Calculated properties

We ran DD-PBE0 on the Cl_O defect in a-Ga-Zn-O (Ga/Zn = 1/1) (O position with first-shell Ga at 1.83, 1.88 Å and Zn at 1.99 Å in the undefected host, EF at the CB minimum, (1/2)Cl2 and (1/2)O2 as energy references) (remark: a learned potential made the glass; not checked against measurements; one site in one model) and found that its formation energy (charge -1) is 2.29 eV.
When CH3CH(CH2)NCHCNC(CH2)CH3 adsorbed at the Ni-terminated (100) face of δ-Ni2Si, with axes b < a < c is calculated with r²SCAN+rVV10//rev-vdW-DF2 (remark: the same calculation in rev-vdW-DF2 missed its lab check), the formation energy (against CH4(g), NH3(g) and H2(g)) is 8.75 eV.
We ran r²SCAN+rVV10//rev-vdW-DF2 on adsorbed atomic N on Al-terminated Al3Ta(110) (remark: the same calculation in rev-vdW-DF2 missed its lab check) and found that its formation energy (against NH3(g) and H2(g)) is 0.14 eV.
When adsorbed H atom on C6H6-precovered Mo(110), C6H6 precoverage 1.7 × 10¹⁴ cm⁻² (A = 1.75 nm²) is calculated with r²SCAN+rVV10//rev-vdW-DF2 (remark: the same calculation in rev-vdW-DF2 missed its lab check on clean surfaces), the formation energy (against H2(g)) is -0.82 eV.
We ran rev-vdW-DF2 on W(OH)Cl4* on Si-terminated t-WSi2(112) (remark: this method missed its lab check; the surface itself rearranges; some starts fell apart, so it may be short-lived) and found that its formation energy (against W(s), HCl(g), H2O(g) and H2(g)) is -3.72 eV.
We ran r²SCAN+rVV10//rev-vdW-DF2 on C2H5 adsorbed on Al-terminated θ-CuAl2(001) (remark: the same calculation in rev-vdW-DF2 missed its lab check) and found that its formation energy (against CH4(g) and H2(g)) is 1.01 eV.
We ran DFT (r2SCAN) on silicon substituted for carbon near the interface of SiO2 with the (11-20) face of 4H-SiC (0.3 Å into the 4H-SiC from interface 2, at a site bonded to 1 O + 3 Si, Fermi level at the VBM of 4H-SiC, against Si and graphite) (remark: one site in one model; includes a wider rearrangement of the stack; its depth differs with its charge; not checked against measurements) and found that its formation energy (charge +2) is -0.33 eV and its formation energy (charge -1) is 4.71 eV.
We ran RPBE//rev-vdW-DF2 on CHNH2/ε-TaN(10-11) (N-terminated surface) (remark: the same calculation in rev-vdW-DF2 missed its lab check) and found that its formation energy (against CH4(g), NH3(g) and H2(g)) is 0.61 eV.
When N on O's site in amorphous In-Ga-Zn oxide (In:Ga:Zn = 5:1:6) (at an O site originally bonded to Ga at 1.82 Å, In at 2.15 Å, In at 2.16 Å, Fermi level at the conduction band minimum, against ½N2 and ½O2) is calculated with HISS (remark: a learned potential made the glass; not checked against measurements, and a related check on crystals missed; a single hole may be bound too weakly; one site in one model; may include the glass's own relaxation), the formation energy (charge 0) is 4.49 eV.
When amorphous indium gallium oxide (In:Ga = 2:1 in atomic ratio) with interstitial oxygen (site relaxing to a peroxide at q = 0, first O: d(O–Ga) = 2.07 Å, d(O–In) = 2.31, 2.55 Å, second O: d(O–In) = 2.14, 2.19 Å, EF = E_CBM, μ_O = ½E(O2)) is calculated with DFT (r2SCAN) (remark: a learned potential made the glass; not checked against measurements, and a related check on crystals missed; a single hole may be bound too weakly; one site in one model), the formation energy (charge -1) is 0.58 eV.
We ran hybrid DFT (HSE06) on vacant O site in low-density amorphous InGaZnO4 (mass density 5.24 g/cm³) (mean over 5 sites with 1 In + 1 Ga + 1 Zn around the O site, Fermi level at the conduction band minimum, against ½O2) (remark: a learned potential made the glass; not checked against measurements) and found that its formation energy (charge 0) is 3.33 eV.
When the cyclo[CH2CH2CH2CHCH2CH2CHCH] ring adsorbed on Si-terminated PtSi(011) (b < a < c setting) is calculated with rev-vdW-DF2 (remark: this method missed its lab check), the formation energy (against CH4(g) and H2(g)) is 5.40 eV.
When CH3NCH adsorbed on the Al/Sc-terminated Al3Sc(111) surface is calculated with r²SCAN+rVV10//rev-vdW-DF2 (remark: the same calculation in rev-vdW-DF2 missed its lab check), the formation energy (against CH4(g), NH3(g) and H2(g)) is 1.89 eV.
We ran RPBE//rev-vdW-DF2 on adsorbed CH3CO on Ni(111) (remark: the same calculation in rev-vdW-DF2 missed its lab check) and found that its formation energy (against CH4(g), H2O(g) and H2(g)) is 2.73 eV.
We ran RPBE//rev-vdW-DF2 on AlH(CH3) adsorbed on the Al-terminated RuAl(100) surface pre-covered by 16.7 O nm⁻² (A = 1.07 nm²) (remark: the same calculation in rev-vdW-DF2 missed its lab check on clean surfaces; the surface itself rearranges; the layer rearranges into a lower form than its reference; an adsorbed state may be short-lived) and found that its formation energy (against Al(s) and CH4(g)) is -1.91 eV.
We ran r²SCAN+rVV10//rev-vdW-DF2 on adsorbed cyclo[C(C(CH)(CH3))CHCHC(CH3)CHCH] on the Ru(10-11) surface (remark: the same calculation in rev-vdW-DF2 missed its lab check) and found that its formation energy (against CH4(g) and H2(g)) is 7.15 eV.